Calculated properties

Formula; Symmetry; System; measured; Method; Remark; Result
LuInSn2; P4/nmm; +1.5% shear strain between [110] and [001]; -; r2SCAN-L; -; DOS near EF (about ±0.2 eV) 0.432 states/eV per atom
GaCdCuIr; No. 119; -; -; DFT-PBEsol; -; "DOS near EF (about ±0.2 eV) 0.351 states/eV per atom; ⟨vF⟩ 6.758 10⁵ m/s"
Be4CsSb3; No. 123; -; -; revTPSS; -; DOS near EF (about ±0.2 eV) 0.048 states/eV per atom
MnCeOTe2; No. 12; -; -; DFT-PBEsol; -; net magnetization 0.88 Bohr magnetons per atom
Ag2BrI; P4/mmm; -; -; DFT-r2SCAN; -; "elastic modulus C33 68.52 GPa; elastic modulus C44 9.14 GPa; Poisson's ratio from the Hill-averaged bulk and shear moduli 0.377; longitudinal wave speed cL in a polycrystal 2.954 km s⁻¹; polycrystalline transverse sound velocity 1.312 km s⁻¹; Debye temperature ΘD from the average sound velocity 147.8 K"
CuAl8; I4/mmm; +2% biaxial strain in the (001) plane, other dimensions held; -; DFT (LDA); -; calculated E_gap 0.00 eV
Bi3Ga3Au4; No. 156; +0.5% biaxial strain parallel to (0001); -; DFT-HSE06; -; calculated E_gap 0.00 eV
Al6Rh2PtCo2Ru; No. 25; -; -; PET-OMat-S (machine-learned potential); -; formation enthalpy -0.85 eV atom⁻¹
FeIrMnGa; F-43m; -; -; TM; -; net magnetization 1.51 Bohr magnetons per atom
BaGe3Te4; No. 6; -; -; DFT-r2SCAN; -; cell volume per atom 32.6 Å3/atom
MoY3O6; No. 148; (10-10) biaxial strain, ε∥ = +3%, ε⊥ = 0; -; DFT-r2SCAN; doubtful: a missing or small moment may come from starting with too little spin, or none; "mean NN distance 2.158 Å; shortest Mo–neighbor distance in the first coordination shell 1.957 Å; longest center-to-vertex distance in the Mo coordination polyhedron 2.230 Å"
coesite (SiO2); -; uniaxial strain ε = -2.4% along [001]; unstrained SiO2 (phase not stated): band gap 9.0 eV (300 K); DD-RSH-CAM; doubtful: a label or description may not fit the structure that was computed; calculated E_gap 10.47 eV
Cu2ZnSiSe4; Pmn21; -; -; DFT-HSE06; -; "photon energy at which the absorption coefficient reaches 10 μm⁻¹ 3.223 eV; reflectance (589 nm) 24.64 %; optical constant n at 589 nm 2.970; extinction coefficient κ (λ = 589 nm) 0.068; optical constant n at 193 nm 2.652; extinction coefficient κ (λ = 193 nm) 1.570"
Al4NP2As; P3m1; -; -; mBEEF; doubtful: it includes the strain energy of another functional's geometry; formation enthalpy -0.67 eV atom⁻¹
Ta4B3P; No. 166; -; -; DFT-PBEsol; -; lowest q = 0 optical phonon frequency ν_opt (minus sign if imaginary) 95.00 cm^-1
ordered ReCoPdGa0.5Al0.5; No. 115; -; -; DFT-PBEsol; -; "elastic modulus C13 207.4 GPa; elastic modulus C33 343.1 GPa; elastic modulus C44 77.37 GPa; largest local magnetic moment (spin contribution) 0.686 μB; Poisson's ratio from the Hill-averaged bulk and shear moduli 0.386; longitudinal wave speed cL in a polycrystal 4.950 km s⁻¹"
ZrTeSe; P1; P1 order with 54% unlike pairs; -; BLYP; -; DOS near EF (about ±0.4 eV) 0.341 states/eV per atom
Ga3Np; No. 123; uniaxial strain ε = +0.75% along [110]; -; DFT-r2SCAN; not the ground state; net magnetization 0.00 Bohr magnetons per atom
C10H14MgN4O8; No. 2; (001) biaxial strain, ε∥ = +1.5%, ε⊥ = 0; -; HSE06+D3; -; "mean NN distance 1.140 Å; shortest H–neighbor distance in the first coordination shell 0.972 Å; longest center-to-vertex distance in the H coordination polyhedron 1.084 Å"
WNiSb2; No. 194; -; -; BEEF-vdW; -; cell volume per atom 19.3 Å3/atom
Al5NiTaTi; No. 123; -; -; TM; -; "DOS near EF (about ±0.2 eV) 0.670 states/eV per atom; degree of spin polarisation around EF 27.60 %; largest local magnetic moment (spin contribution) 0.462 μB"
Zn2Cd2SSe2Te; Amm2; -; -; OFR2; -; hole conductivity effective mass (directional harmonic mean) 0.208 m_e
CoRhAl; F-43m; -; -; DFT-PBEsol; -; "DOS near EF (about ±0.2 eV) 0.873 states/eV per atom; ⟨vF⟩ 3.040 10⁵ m/s; degree of spin polarisation around EF -60.47 %; largest local magnetic moment (spin contribution) 1.708 μB"
ordered Sr0.2Ba0.8Se0.8S0.2; No. 71; -; -; PET-OMat-S (machine-learned potential); -; lowest q = 0 optical phonon frequency ν_opt (minus sign if imaginary) 42.25 cm^-1